1. gas-phase dissociative ionization e⁻ + Mo(NtBu)Br2 → MoBr2⁺ + NtBu + 2 e⁻: PBE0-D3(BJ)//ωB97X-D3(BJ) (remark: not checked against measurements) thermochemical threshold energy at 0 K 13.21 eV
2. gaseous MnOBr, name: bromooxomanganese: PBE0-D3(BJ)//ωB97X-D3(BJ) (remark: not checked against measurements) vertical ionization energy 10.04 eV, adiabatic ionization energy (the cation is rearranged) 9.55 eV, vertical electron affinity 2.48 eV, adiabatic electron affinity 2.66 eV, anion vertical detachment energy 2.81 eV
3. Ti2AlC (P6_3/mmc, No. 194), one B atom captured by the C monovacancy, B next to 6 Ti, including the vacancy's formation, B taken from α-rhombohedral B, removed C referred to the pure element: RPBE on rescaled r²SCAN geometries (remark: not checked against measurements) solution energy (without zero-point energy) 1.43 eV
4. the gas-phase ion-pair formation e⁻ + AlF3(PMe3) → AlF3⁻ + PMe3⁺ + e⁻: r²SCAN-D4//ωB97X-D3(BJ) (remark: not checked against measurements) thermochemical threshold energy at 0 K 8.05 eV
5. beta-trisilicon tetranitride, Si self-interstitial, charge +3, Cs symmetry, local vibrational mode: the highest of 2 found about its light atoms, mostly of atoms other than the defect's Si, in a phonon gap: r2SCAN (remark: its lab check passed, but had no case like this; further local modes may be missing; may lie within the host's longitudinal optical band) isotope shift of the harmonic wavenumber (¹⁵N in place of ¹⁴N at an N 1.94 Å from the defect's Si) -11.0 cm-1
6. CHNC(CH3)NC* dissociation into CH3C(N)NC* and CH* on the Al/Co-terminated CoAl(110) surface: optB88-vdW//rev-vdW-DF2 (remark: not checked against measurements; the program warned about an electronic state) reaction energy (each species adsorbed separately) -0.59 eV
7. gas-phase reaction Ti(MeCp)(OiPr)3 → Ti(MeCp)(OiPr)2 + OiPr: a collision-limit estimate on PBE0-D3(BJ) (remark: not checked against measurements) log10 of an upper bound on the high-pressure rate constant in s⁻¹ (200 °C) -18.1, log10 of an upper bound on the high-pressure rate constant in s⁻¹ (300 °C) -11.4, log10 of an upper bound on the high-pressure rate constant in s⁻¹ (400 °C) -6.7
8. amorphous InGaZnO4 of low density (5.53 g/cm³), O atom (bonded to 1 In, 1 Ga and 1 Zn; 3.84 Å from the defect) at interstitial H (charge -1; as H on metal; nearest metals Zn at 1.7 Å, In at 1.9 Å, Zn at 3.0 Å, Ga at 3.3 Å and Ga at 3.5 Å): r2SCAN (remark: such values missed their lab check; a learned potential made the glass; usually not the lowest form at this charge) quadrupole coupling C_Q of ¹⁷O 4.78 MHz, field-gradient asymmetry η 0.74